Calculated properties

vdW-DF-cx run on Sc2Ir [No. 227] (remark: doubtful: it includes the strain energy of another functional's geometry) finished: ΔHf = -0.77 eV atom⁻¹
HSE06 run on Mg2Ge2SbAs3 [No. 5] finished: mean separation ⟨d⟩ between arsenic and its 4 closest neighbors = 2.537 angstrom, mean separation ⟨d⟩ between antimony and its 4 closest neighbors = 2.704 angstrom
SG4 run on TiZrCN [No. 160], neutral Ti vacancy, 28-atom simulation cell finished: DOS near EF (about ±0.4 eV) = 0.216 states/eV per atom
r²SCAN+SOC run on SrCa2Ir(0 0 1) [No. 63], 9.2-Å-thick slab finished: DOS near EF (about ±0.2 eV) = 0.458 states/eV per atom
PBEsol run on BaWO4(0 0 1) [No. 11], 14.6-Å-thick slab finished: CBM depth below vacuum = 3.96 eV
PBEsol run on Co2GaAl [No. 225] finished: DOS near EF (about ±0.2 eV) = 0.586 states/eV per atom, mean magnitude of the group velocity on the Fermi surface = 2.815 10⁵ m/s
PBEsol run on In3Se4, Pb substituting for In (6-fold site) in a sheet, 1 in 12 finished: substitution energy E_sub = 0.24 eV
HSE06 run on TiNbCo2Al10 [No. 139] finished: DOS near EF (about ±0.4 eV) = 0.314 states/eV per atom
EAM (force field) run on AgCu6 [No. 71] finished: V/N = 12.9 Å^3/atom
SOGGA run on NaZr2TiF11 [No. 12], neutral O in an interstitial position, 30-atom simulation cell finished: cell spin magnetic moment = 1.999 μ_B, largest single-site spin moment (m_max) = 0.955 μ_B
LDA run on Ti2Sn3S6Se4 [C2/m] (remark: doubtful: it includes the strain energy of another functional's geometry) finished: ΔHf = -0.71 eV atom⁻¹
r2SCAN run on Rb2NiS2, (010) surface slab, roughly 11 angstroms thick, using the ordered phase's crystallographic axes, outermost sulfur atoms replaced by oxygen finished: theoretical energy gap = 0.45 eV
LDA run on BaBi2O6 [P-31m] (remark: doubtful) finished: harmonic average of the effective mass of holes over crystal directions = 4.194 m₀
r²SCAN+rVV10 run on Ta8Co(1 1 0) [No. 139], 13.5-Å-thick slab finished: DOS near EF (about ±0.2 eV) = 0.901 states/eV per atom
HSE06 run on YbAl3, (311) surface slab, t ≈ 8 Å, outermost Al atoms replaced with Pb finished: DOS near EF (about ±0.2 eV) = 0.467 states/eV per atom
PBEsol run on Rh2NiZn3 [P-3m1] finished: wavenumber of the lowest-lying optical phonon at the Brillouin zone centre (negative if imaginary) = 67.68 cm^-1